{"formula": "selenium tetrachloride", "sg": "P212121", "xc": "HSE06", "computed min. direct gap [eV]": 3.219}
{"formula": "tetragonal lead titanate", "case": "+1% biaxial strain in the (001) plane", "xc": "PBEsol", "remark": "without LO-TO splitting", "ω_max(Γ) [1/cm]": 626, "observed": "unstrained PbTiO3 (tetragonal, P4mm): highest zone-centre phonon = 794 cm⁻¹ (single crystal, A1(LO3) mode, Raman)"}
{"formula": "CoNi", "sg": "P4/mmm", "xc": "PBEsol", "volume [A^3/atom]": 10.4}
{"formula": "B-niobium pentoxide", "xc": "PBEsol", "remark": "doubtful: it includes the strain energy of another functional's geometry", "ΔE_f [eV/atom]": -2.76, "observed": "Nb2O5 (phase not stated): formation enthalpy = -455.2 kcal/mol (298 K, combustion calorimetry)"}